Simulation summary

When Sc12Ni6Ge in Im-3 is calculated with r²SCAN, the volume is 18.8 Å3/atom. We ran HSE on Cu2MgSnTe4 in I-42m and found that its volume is 30.2 Å3/atom. We ran r²SCAN on LaMgNi2Sn2 in P-3m1 and found that its volume is 20.6 Å3/atom. We ran r²SCAN on Ba24TiMo7O48 in P1 and found that its volume is 16.2 Å3/atom. When Fe3GaSi2 in P212121 is calculated with r²SCAN, the volume is 11.6 Å3/atom. When Ba8Mn8O21 in Pm is calculated with r²SCAN+U, the volume is 14.2 Å3/atom. We ran r²SCAN+rVV10 on Y3HgSe2 in Immm and found that its volume is 25.1 Å3/atom. When MoIr2 in Cmcm is calculated with r²SCAN, the volume is 14.5 Å3/atom. When Hf2Ni2Pd in P4/mbm is calculated with r²SCAN, the volume is 15.5 Å3/atom. We ran r²SCAN+rVV10 on Na3SbTe3 in P213 and found that its volume is 30.9 Å3/atom. When MoSi35C36 in P3m1 is calculated with r²SCAN, the volume is 10.4 Å3/atom. When ordered MoTe0.5Se1.5 in P3m1 is calculated with r²SCAN+rVV10, the volume is 21.8 Å3/atom.